Simulation summary

In2Ga3P3As2 (R3m) was studied in DFT (r2SCAN) (remark: doubtful: two programs disagree under PBEsol), where its lattice contribution to the c-axis thermal conductivity at 300 K equals 13.36 W m-1 K-1 and its average κL at 300 K (isotopically pure) equals 20.01 W m-1 K-1.

TiWC (P-3m1, trigonal) was studied in DFT (r2SCAN), where its mass per unit volume equals 10.72 g/cm³, its average nearest-neighbour interatomic distance equals 2.116 Å, its unit-cell edge length a equals 3.021 Å, its c-axis length equals 9.553 Å and its ⟨d⟩ from the Ti site to its 3 NNs equals 2.113 Å.

Within r2SCAN+rVV10, nickel indium sulfide (NiIn2S4) (C2/m, monoclinic) is found to have a magnetic moment per atom of 0.00 Bohr magnetons per atom.

Within DFT (r2SCAN), AlRuO4 (P21/c, monoclinic) is found to have a density of states N(E) averaged over approximately EF ± 0.4 eV of 0.259 states/eV per atom, a spin polarization near the Fermi level of 27.85 % and a max. atomic spin moment ms of 1.609 μB.

Within SG4, LuCsO2 (R-3m, rhombohedral) is found to have a wavenumber of the lowest-lying optical phonon at the Brillouin zone centre (negative if imaginary) of 49.97 cm-1.

nickel monoaluminide (NiAl) (P213, cubic) was studied in DFT (PBEsol) (remark: without LO-TO splitting), where its highest optical phonon frequency at Γ equals 397 cm-1.

V3Te (Pm-3m) was studied in HISS, where its calculated energy band gap equals 0.00 eV.

ZnMoO4 (P2/c) (-4.5% biaxial strain in the (100) plane, other dimensions held) was studied in PET-OMat-S (machine-learned potential), where its elastic strain energy equals 49.69 meV per atom and its direction-averaged in-plane stress σip (positive for tension) equals -17.43 GPa.

Hg7PbSSe7 (P3m1, trigonal) was studied in GAM, where its calculated energy band gap equals 0.00 eV.

Within DFT (r2SCAN), Ti2Ba3S6 (I4/mmm, tetragonal) (-0.5% (001) biaxial strain) (remark: doubtful) is found to have a cell volume per atom of 25.7 Å^3/atom.

Mo2BaK2O8 (R-3m, rhombohedral) (+2% strain along the [1-100] axis, no transverse cell relaxation) was studied in DFT (PBEsol), where its wavenumber of the lowest-lying optical phonon at the Brillouin zone centre (negative if imaginary) equals -41.12 cm-1, its average electronic part of the relative permittivity equals 3.085 and its mean long-wavelength refractive index equals 1.756.

CuAuK2Se2 (C2/m, monoclinic) was studied in hybrid DFT (HSE06), where its calculated Eg^dir equals 2.379 eV.

Within DFT (PBEsol), Ba4CdTe5 (I4/mmm) is found to have a hole eff. mass (directional harmonic avg.) of 0.553 mₑ, a Voigt–Reuss–Hill shear modulus of 16.16 GPa, a Hill-averaged Young's modulus of 41.62 GPa, an elastic constant C11 of 53.11 GPa and an elastic constant C12 of 30.81 GPa.

NbSr2O4 (I4/mmm, tetragonal) (pressurized to 5 GPa) was studied in hybrid DFT (HSE06), where its density of states N(E) averaged over approximately EF ± 0.2 eV equals 0.274 states/eV per atom.

Within DFT (PBEsol), Ga2GeS (R-3m, rhombohedral) (lattice parameters set to Sc2GeS values) is found to have a wavenumber of the lowest-lying optical phonon at the Brillouin zone centre (negative if imaginary) of 57.79 cm-1.

Fe4GaAlSn2 (Pmmm) was studied in BLYP (remark: doubtful: it includes the strain energy of another functional's geometry), where its formation energy per atom equals 0.32 eV atom⁻¹.